DFT results

Ti2CoPd (space group P4/mmm) was studied in EAM (force field) (remark: without LO-TO splitting), where its ω_max(Γ) equals 280 1/cm.
A neutral gold vacancy (next to 1 Au and 11 Cu) in Au₃Cu₁₃ (space group Amm2, orthorhombic) (32-atom host supercell, Au-rich regime) was studied in r2SCAN, where its defect formation energy equals 1.4 eV.
the AlBN₂ (100) surface (space group P4̄m2, tetragonal) (film 7.0 angstroms in thickness) was studied in HSE06, where its nearest-neighbor distance averaged over all atoms equals 1.647 angstrom, its extent of the slab's atomic coordinates along the surface normal equals 5.920 angstrom and its minimum distance between any two atoms equals 1.489 angstrom.
The (110) surface of CdCN2 (space group I-42d) (13.8 Å film) was studied in LDA, where its IP equals 6.3 eV.
A substitutional iodine impurity at the sulfur site in a sheet of GaSF (1/12 substitution) was studied in AM05 (remark: doubtful), where its total spin moment per cell equals 0.451 μ_B and its largest single-site spin moment (m_max) equals 0.032 μ_B.
Ta5Pd (space group P-1) was studied in PBEsol, where its electronic density of states near the Fermi level (within about 0.4 eV) equals 0.769 states/eV per atom, its G_VRH equals 70.41 GPa, its isotropic Young's modulus in the Voigt–Reuss–Hill (VRH) scheme equals 190.5 GPa, its ν (Hill average) equals 0.353, its longitudinal acoustic velocity (polycrystalline average) equals 4.354 km/s and its polycrystalline transverse sound velocity equals 2.077 km/s.
A neutral antimony vacancy in Rb₄Au₂SbBi (space group Amm2, orthorhombic) (32-atom simulation cell) was studied in r2SCAN+D3(BJ), where its largest single-site spin moment (m_max) equals 0.045 μ_B.
Within N12, low-temperature orthorhombic La₂NiO₄ is found to have a net spin moment of 0.1 μB per atom.
Within LDA, the (001) surface of Fe4Pt2Pd3 (space group C2/m) (15.3 Å film) is found to have an electronic density of states near the Fermi level (within about 0.2 eV) of 0.856 states/eV per atom, a spin polarization near the Fermi level of -60.43 % and a largest single-site spin moment (m_max) of 3.167 μ_B.
Hg substituting for Au in Sr2AuGa4Ge3 (space group P-4m2) (1 in 4) was studied in HSEsol, where its electronic density of states near the Fermi level (within about 0.4 eV) equals 0.263 states/eV per atom.
The (010) surface of Pb3SeTe2 (space group C2/c) (13.4 Å film) was studied in r2SCAN, where its IP equals 4.9 eV.
Within HSE06, a neutral Sr-on-Cs antisite (14-fold site) in Cs2Sr2AsSb (space group P4mm) (24-atom cell, from the pure elements) (remark: doubtful: it includes the strain energy of another functional's geometry) is found to have a defect formation energy of 0.9 eV.
the Mg₈Ga (001) surface (space group I4/mmm, tetragonal) (film 4.4 angstroms in thickness) was studied in r2SCAN, where its electronic density of states near the Fermi level (within about 0.2 eV) equals 0.721 states/eV per atom.
Within MACE-MPA-0 (machine-learned potential), the (10-10) surface of Hf3Co2Zn3 (space group P-62m) (5.8 Å film) is found to have a surface energy per unit area of 2.1 J m⁻².
Within HSE06, a substitutional scandium impurity at the zirconium site (14-fold site) in Zr₃GeN (space group Cmcm, orthorhombic) (1/18 substitution) is found to have an electronic density of states near the Fermi level (within about 0.4 eV) of 0.373 states/eV per atom.
Within MACE-MPA-0 (machine-learned potential), the Cs₂TaBr₆ (110) surface (space group Fm3̄m, cubic) (film 11.3 angstroms in thickness) is found to have a surface energy per unit area of 0.1 J m⁻².